At the RPBE on r2SCAN geometries level, Al at an Ni site in a-Ni50Ta50 (avg. over sites) (remark: the same calculation in r2SCAN missed its lab check; a learned potential made the glass; only 2 sites gave a value; sites were chosen for an easy hop of the host's atom) shows a Q − Q_self for the vacancy hop, with Ni as the self-diffusing atom (barrier difference less binding) of 0.25 eV. At the DFT (r2SCAN) level, Mo on Ni's site in amorphous Ni55W45 (mean over sites) (remark: this method missed its lab check; a learned potential made the glass; only 1 site gave a value; sites were chosen for an easy hop of the host's atom) shows a Q − Q_self for the vacancy hop, with Ni as the self-diffusing atom (barrier difference less binding) of -0.31 eV. According to PBEsol on r2SCAN geometries, Cu on Ni's site in amorphous Ni55W45 (mean over sites) (remark: the same calculation in r2SCAN missed its lab check; a learned potential made the glass; only 1 site gave a value; sites were chosen for an easy hop of the host's atom) has a Q − Q_self for the vacancy hop, with Ni as the self-diffusing atom (barrier difference less binding) of 0.07 eV. At the PBEsol on r2SCAN geometries level, W at an Ni site in a-Ni50Ta50 (avg. over sites) (remark: the same calculation in r2SCAN missed its lab check; a learned potential made the glass; only 1 site gave a value; sites were chosen for an easy hop of the host's atom) shows a Q − Q_self for the vacancy hop, with Ni as the self-diffusing atom (barrier difference less binding) of 0.23 eV. At the PBEsol on r2SCAN geometries level, Rh at an Ni site in a-Ni55W45 (avg. over sites) (remark: the same calculation in r2SCAN missed its lab check; a learned potential made the glass; some hops end in hardly any well; sites were chosen for an easy hop of the host's atom) shows a Q − Q_self for the vacancy hop, with Ni as the self-diffusing atom (barrier difference less binding) of -0.08 eV. At the RPBE on r2SCAN geometries level, Cu at an Ni site in a-Zr61Ni39 (avg. over sites) (remark: the same calculation in r2SCAN missed its lab check; a learned potential made the glass; only 2 sites gave a value; sites were chosen for an easy hop of the host's atom) shows a Q − Q_self for the vacancy hop, with Ni as the self-diffusing atom (barrier difference less binding) of -0.03 eV.